DFT results

ordered Sn0.25Si0.25Ge0.5 (P3m1, trigonal) by DFT (PBE) (remark: doubtful: it includes the strain energy of another functional's geometry) → formation energy 0.1 eV/atom
PtNi3Ge4 (Pm) by DFT (PBE) (remark: doubtful: it includes the strain energy of another functional's geometry) → formation energy -0.3 eV/atom
CdHgNi4O8 (I-4m2, tetragonal) by DFT (PBE) → formation energy -0.7 eV/atom
yttrium orthoaluminate (YAlO3) (R-3c, rhombohedral), started as R-3c by DFT (PBEsol) → formation energy -3.4 eV/atom; vs experiment: YAlO3 (perovskite, Pnma): formation enthalpy = -1813.4 kJ/mol, or -3.7589 eV/atom (298 K)
HfMo2N3 (C2/m), C2/m order with 50% unlike pairs by PET-MAD-S 1.6 (machine-learned potential) → formation energy -0.9 eV/atom
ordered W0.5Mo0.5N (R3, rhombohedral) by DFT (PBEsol) → formation energy -0.5 eV/atom
Ti2VCN2 (P-3m1, trigonal) by PET-OMat-S (machine-learned potential) → formation energy -1.2 eV/atom
Ti7SiC8 (P3m1, trigonal) by rSCAN (remark: doubtful: it includes the strain energy of another functional's geometry) → formation energy 0.3 eV/atom
Eu10Ru6Ga3Al (R3, rhombohedral) by PBE+U → formation energy 0.0 eV/atom
Ti4IrAu3 (P4/mmm, tetragonal) by DFT (PBE) (remark: doubtful: it includes the strain energy of another functional's geometry) → formation energy -0.4 eV/atom
TaNbSe5 (Pm, monoclinic) by DFT (PBE) → formation energy -0.4 eV/atom
Y2GeSnO7 (Cm, monoclinic) by MACE-MPA-0 (machine-learned potential) → formation energy -2.7 eV/atom
WReS3Se (P3m1) by DFT-LDA (remark: doubtful: it includes the strain energy of another functional's geometry) → formation energy -0.6 eV/atom
NaCuI2O6 (Pc, monoclinic) by DFT (PBEsol) → formation energy -0.7 eV/atom
ordered Ga0.5Al1.5O3 (R-3, rhombohedral), R-3 order with 50% unlike pairs by DFT (PBE) (remark: doubtful: it includes the strain energy of another functional's geometry) → formation energy -2.6 eV/atom
Zn2HfZrO6 (P4/mmm, tetragonal) by DFT (PBE) → formation energy -1.9 eV/atom
In3Ga2AlSb6 (C222, orthorhombic) by SevenNet-0 (machine-learned potential) → formation energy -0.1 eV/atom
AlB3N2As2 (R3m, rhombohedral) by SCAN (remark: doubtful: it includes the strain energy of another functional's geometry) → formation energy -0.4 eV/atom
HfTi2MoN4 (P3m1, trigonal) by DFT (PBEsol) → formation energy -1.5 eV/atom
YScBN3 (P3m1, trigonal) by PET-MAD-S 1.6 (machine-learned potential) → formation energy -0.7 eV/atom
HfSiC2 (P-4m2, tetragonal) by DFT (PBE) → formation energy 0.0 eV/atom
Mo3Ni (Pm-3m) by DFT (PBE) (remark: doubtful: it includes the strain energy of another functional's geometry) → formation energy 0.1 eV/atom
Pt4S3Se2Te3 (P3m1, trigonal) by r2SCAN meta-GGA (remark: doubtful: it includes the strain energy of another functional's geometry) → formation energy 0.0 eV/atom
TlLuTe2 (R-3m) by DFT (PBEsol) (remark: doubtful: it includes the strain energy of another functional's geometry) → formation energy -0.9 eV/atom
WSi3O8 (C2) by r2SCAN meta-GGA (remark: doubtful: it includes the strain energy of another functional's geometry) → formation energy -2.6 eV/atom
HfRhGe (P-62m) by WC (remark: doubtful: it includes the strain energy of another functional's geometry) → formation energy -0.9 eV/atom
Ti2AgCu (P4mm, tetragonal) by DFT (PBEsol) (remark: doubtful: it includes the strain energy of another functional's geometry) → formation energy -0.1 eV/atom
Y4InN5 (R-3m, rhombohedral) by PET-OMat-S (machine-learned potential) → formation energy -1.4 eV/atom
Sn2SSe2Te (P3m1, trigonal) by PBE+D3(BJ) → formation energy -0.2 eV/atom
La2NiSiS6 (P4/mmm, tetragonal) by WC → formation energy -1.3 eV/atom
ordered In0.5Sc0.5N (I-42d, tetragonal) by SCAN (remark: doubtful: it includes the strain energy of another functional's geometry) → formation energy -1.0 eV/atom
In2Ga5P2Sb5 (Cm) by PET-OMAD-S (machine-learned potential) → formation energy -0.1 eV/atom